Calculated properties

[AM05] cubic yttrium gallium oxide (Y₆Ga₂O) in Fm3̄m: computed band gap = 0.00 eV